First-principles data

Q: What does PBEsol give for a V_Ge[0] center (site 1 of 2) in monoclinic Ge2Sb2Te5 (No. 8) (36-atom cell)?
A: The mean outward shift of the defect site's first shell of neighbours is -0.058 Å and the largest shift of a host atom is 0.440 Å.

Task: estimate the rev-vdW-DF2 result for a W_Se[0] center (site 2 of 4) in trigonal WSSe (No. 156) (36-atom cell).
Answer: mean outward shift of the defect site's first shell of neighbours -0.157 Å and largest shift of a host atom 0.158 Å

Task: estimate the PBEsol result for a neutral Si vacancy in zinc-blende SiGe (F-43m) (32-atom cell).
Answer: mean outward shift of the defect site's first shell of neighbours -0.190 Å and largest shift of a host atom 0.190 Å

Task: estimate the PBE result for a V_O[0] center in tetragonal CuO (No. 131) (32-atom cell).
Answer: mean outward shift of the defect site's first shell of neighbours -0.149 Å and largest shift of a host atom 0.153 Å

Q: What does PBEsol give for a V_Al[0] center (site 1 of 2) in monoclinic ordered In0.25Ga0.25Al0.5N (No. 6) (32-atom cell)?
A: The mean outward shift of the defect site's first shell of neighbours is 0.326 Å and the largest shift of a host atom is 0.374 Å.

Q: What does PBEsol give for a V_O[0] center in rutile-type RuO2 (24-atom cell)?
A: The mean outward shift of the defect site's first shell of neighbours is -0.011 Å and the largest shift of a host atom is 0.038 Å.

Q: What does LDA give for a V_Ga[0] center in zinc-blende GaP (No. 216) (32-atom cell)?
A: The mean outward shift of the defect site's first shell of neighbours is -0.166 Å and the largest shift of a host atom is 0.166 Å.

Q: What does r2SCAN give for a neutral Cr vacancy in O3-NaCrO2 (R-3m) (28-atom cell) (remark: not the ground state)?
A: The mean outward shift of the defect site's first shell of neighbours is 0.216 Å and the largest shift of a host atom is 0.243 Å.

Task: estimate the PBE result for a neutral Ga-on-Bi antisite in zinc-blende GaBi (F-43m) (32-atom cell).
Answer: mean outward shift of the defect site's first shell of neighbours -0.269 Å and largest shift of a host atom 0.269 Å

Q: What does rev-vdW-DF2 give for a Mo_S[0] center (site 3 of 3) in trigonal ordered MoS1.5Se0.5 (No. 156) (24-atom cell)?
A: The mean outward shift of the defect site's first shell of neighbours is -0.074 Å and the largest shift of a host atom is 0.095 Å.

Task: estimate the r2SCAN result for a V_N[0] center in hexagonal Be2YN2Br (No. 187) (24-atom cell).
Answer: mean outward shift of the defect site's first shell of neighbours 0.408 Å and largest shift of a host atom 0.422 Å

Q: What does PBE give for a V_Si[0] center (site 1 of 2) in monoclinic GeSi2N4 (No. 11) (28-atom cell)?
A: The mean outward shift of the defect site's first shell of neighbours is 0.111 Å and the largest shift of a host atom is 0.136 Å.

Q: What does PBE+D3(BJ) give for a Mo_Ta[0] center in hexagonal TaMoS4 (No. 187) (24-atom cell)?
A: The mean outward shift of the defect site's first shell of neighbours is -0.029 Å and the largest shift of a host atom is 0.030 Å.

Task: estimate the PBE result for an As_Ti[0] center in tetragonal Cu4TiP2As2 (No. 123) (36-atom cell).
Answer: mean outward shift of the defect site's first shell of neighbours 0.058 Å and largest shift of a host atom 0.094 Å

Q: What does r2SCAN give for a V_Al[0] center in trigonal Zr3Ta3Al2C4 (No. 164) (36-atom cell)?
A: The mean outward shift of the defect site's first shell of neighbours is -0.007 Å and the largest shift of a host atom is 0.070 Å.

Task: estimate the PBE result for a V_Al[0] center (site 3 of 4) in orthorhombic TiTaAl4 (No. 38) (36-atom cell).
Answer: mean outward shift of the defect site's first shell of neighbours -0.028 Å and largest shift of a host atom 0.111 Å

Q: What does r2SCAN give for a V_W[0] center (next to 1 Mo, 1 Ta and 6 W) in monoclinic TaW5Mo2 (No. 6) (32-atom cell)?
A: The mean outward shift of the defect site's first shell of neighbours is -0.033 Å and the largest shift of a host atom is 0.096 Å.

Task: estimate the PBEsol result for a V_In[0] center (site 1 of 4) in monoclinic ordered In0.8Al0.2P (No. 8) (30-atom cell).
Answer: mean outward shift of the defect site's first shell of neighbours -0.238 Å and largest shift of a host atom 0.328 Å

Q: What does PBE give for a V_O[0] center (next to 1 Ti and 1 Zr) in orthorhombic ordered PbZr0.5Ti0.5O3 (No. 38) (30-atom cell)?
A: The mean outward shift of the defect site's first shell of neighbours is 0.149 Å and the largest shift of a host atom is 0.315 Å.

Task: estimate the LDA result for a V_Ga[0] center (site 1 of 4) in monoclinic ordered Ga0.8Al0.2As (No. 8) (30-atom cell).
Answer: mean outward shift of the defect site's first shell of neighbours -0.295 Å and largest shift of a host atom 0.331 Å

Task: estimate the PBE result for a V_Si[0] center (site 1 of 4) in monoclinic Ge11Si4C (No. 6) (32-atom cell).
Answer: mean outward shift of the defect site's first shell of neighbours -0.198 Å and largest shift of a host atom 0.252 Å

Task: estimate the PBEsol result for a neutral C vacancy (next to 2 C and 2 N) in BC2N (P2221) (under -0.8% of biaxial strain in the (010) plane, 64-atom cell).
Answer: mean outward shift of the defect site's first shell of neighbours 0.145 Å and largest shift of a host atom 0.173 Å

Q: What does r2SCAN give for a V_Al[0] center in hexagonal ThAl3 (No. 194) (24-atom cell)?
A: The mean outward shift of the defect site's first shell of neighbours is -0.014 Å and the largest shift of a host atom is 0.055 Å.

Task: estimate the PBE+D3(BJ) result for a W_Mo[0] center (site 1 of 3) in orthorhombic ordered W0.25Mo0.75S2 (No. 25) (24-atom cell).
Answer: mean outward shift of the defect site's first shell of neighbours 0.002 Å and largest shift of a host atom 0.005 Å

Task: estimate the PBEsol result for a Sn_Ge[0] center (next to 1 Ge and 3 Sn) in hexagonal ordered Sn0.25Ge0.75 (No. 186) (32-atom cell).
Answer: mean outward shift of the defect site's first shell of neighbours 0.113 Å and largest shift of a host atom 0.150 Å

Q: What does PBE give for a V_Nb[0] center in hexagonal Ta2NbN3 (No. 174) (36-atom cell)?
A: The mean outward shift of the defect site's first shell of neighbours is 0.060 Å and the largest shift of a host atom is 0.094 Å.

Q: What does PBEsol give for a V_Al[0] center in trigonal ordered In0.5Al0.5N (No. 156) (36-atom cell)?
A: The mean outward shift of the defect site's first shell of neighbours is 0.353 Å and the largest shift of a host atom is 0.400 Å.

Task: estimate the PBE result for a V_Ti[0] center in tetragonal YTiSi (No. 129) (24-atom cell).
Answer: mean outward shift of the defect site's first shell of neighbours -0.020 Å and largest shift of a host atom 0.129 Å

Task: estimate the PBEsol result for a neutral Mo-on-W antisite in WMoN2 (P63/mmc) (32-atom cell).
Answer: mean outward shift of the defect site's first shell of neighbours 0.006 Å and largest shift of a host atom 0.009 Å

Q: What does r2SCAN give for a V_Hf[0] center (next to 2 C and 4 N) in tetragonal Hf4CN3 (No. 139) (32-atom cell)?
A: The mean outward shift of the defect site's first shell of neighbours is 0.086 Å and the largest shift of a host atom is 0.124 Å.

Task: estimate the PBEsol result for a neutral Te-on-Se antisite (site 1 of 2) in Ge6S3Se2Te (P3m1) (36-atom cell).
Answer: mean outward shift of the defect site's first shell of neighbours 0.087 Å and largest shift of a host atom 0.130 Å

Q: What does rev-vdW-DF2 give for a W_S[0] center (site 5 of 6) in monoclinic TaWMoS6 (No. 8) (27-atom cell)?
A: The mean outward shift of the defect site's first shell of neighbours is 0.004 Å and the largest shift of a host atom is 0.154 Å.